Simulation summary

Within r²SCAN, triclinic hilgardite (Ca2B5O9Cl·H2O) (P1, no. 1) is found to have a formation energy of -2.58 eV/atom.

tetragonal Nb2Pd2Zn (I4/mmm, no. 139) was studied in GGA-PBE, where its formation energy equals -0.38 eV/atom.

orthorhombic NiPt3S4 (Cmmm, no. 65) was studied in r²SCAN, where its formation energy equals -0.52 eV/atom.

orthorhombic perovskite yttrium cobaltite was studied in r²SCAN, where its formation energy equals -2.61 eV/atom.

CaPaP2 (Fd-3m) was studied in r²SCAN, where its formation energy equals -1.44 eV/atom.

rhombohedral Li4AlH3O2 (R-3m, no. 166) was studied in r2SCAN+D4, where its formation energy equals -1.46 eV/atom.

Within r²SCAN, triclinic ordered TcSe0.5S1.5 (P-1, no. 2) is found to have a formation energy of -0.69 eV/atom.

orthorhombic NaLi2AgSe2 (Ibam, no. 72) was studied in HSE, where its formation energy equals -1.04 eV/atom.

Within r2SCAN+rVV10, monoclinic KGeBrF2 (P2_1/m, no. 11) is found to have a formation energy of -2.15 eV/atom.

Within r2SCAN+rVV10, CdCl2-type nickel iodide is found to have a formation energy of -0.34 eV/atom. When NiI2 (R-3m) is measured, the formation enthalpy is -23 kcal/mol, or -0.332 eV/atom (CdCl2 type, 298 K).

Within r²SCAN, cubic PtCu3H (Pm-3m, no. 221) is found to have a formation energy of 0.00 eV/atom.

SrBiO2Cl (P4/mmm) was studied in r2SCAN+rVV10, where its formation energy equals -2.20 eV/atom.

Within r2SCAN+rVV10, monoclinic K2YSbSe4 (P2/m, no. 10) is found to have a formation energy of -1.43 eV/atom.

cubic YTh3C3O (Pm-3m, no. 221) was studied in r²SCAN, where its formation energy equals -1.10 eV/atom.

K3Cu4S4 (P2/m) was studied in r2SCAN+rVV10, where its formation energy equals -0.80 eV/atom.

Within r2SCAN+rVV10, tolovkite (IrSbS) (P2_13, no. 198) is found to have a formation energy of -0.60 eV/atom.